Calculated properties

With r2SCAN+rVV10, we obtain for ordered Rb₀.₅K₀.₅CdCl₃ (Cmcm, orthorhombic) a calculated lowest direct bandgap of 4.13 eV.

Calculations on Co₄Ni₁₅Ga (P4/mmm, tetragonal) with r²SCAN yield a worst-axis ρ_0λ of 14.2 ×10⁻¹⁶ Ω m² and a current spin polarization of 61 %.

With r²SCAN, we obtain for ZrTi₂Pd₄P₄ (Pm, monoclinic) a nearest-neighbour bond length d(Pd–P) of 2.35 Å, a nearest-neighbour bond length d(Ti–P) of 2.45 Å and a nearest-neighbour bond length d(Zr–P) of 2.62 Å.

With r²SCAN, we obtain for La2RhAuC (P4/mmm) a mean Bader basin volume V_Bader of La of 21.9 Å3, a mean Bader basin volume V_Bader of Rh of 23.1 Å3, a mean Bader basin volume V_Bader of Au of 31.7 Å3 and a mean Bader basin volume V_Bader of C of 12.5 Å3.